DFT results

SnZn₄SeTe₄ (R3m) by MACE-MPA-0 (machine-learned potential) (remark: doubtful: it includes the strain energy of another functional's geometry) -> energy of formation -0.25 eV per atom
ScGa₂Al₂N₅ (R3m) by SevenNet-l3i5 (machine-learned potential) -> energy of formation -1.06 eV per atom
Ge4SSeTe2 (Pm) by rSCAN (remark: doubtful: it includes the strain energy of another functional's geometry) -> energy of formation -0.09 eV per atom
YScAlN₃ (P3m1) by PET-OMAD-S (machine-learned potential) -> energy of formation -1.64 eV per atom
Ag₄CuNiSn₂ (Pm) by PBEsol -> energy of formation 0.01 eV per atom
YZnSn (Ima2) by AM05 -> energy of formation -0.49 eV per atom
ordered Ga₀.₈Al₀.₂Sb (I4̄) by PET-MAD-S 1.6+D3(BJ) (machine-learned potential) -> energy of formation -0.21 eV per atom
MgCoO₂ (R3̄m) by r2SCAN -> energy of formation -2.08 eV per atom